gaseous MoH(O)(BH2O)(acac)2, acac: acetylacetonate | ωB97X-D3(BJ) | dipole moment: 6.67 D
Ge dangling bond backed by two Si and one Ge near the interface of SiO2 on relaxed Si0.25Ge0.75(001), 0.9 Å into the Si0.25Ge0.75 from interface 1, total charge 0, reaction: Ge• + HCl → Ge-Cl + H | LC-ωPBE (remark: one path at one site in one model; not checked against measurements) | reaction energy from separated reactants to separated products: 1.00 eV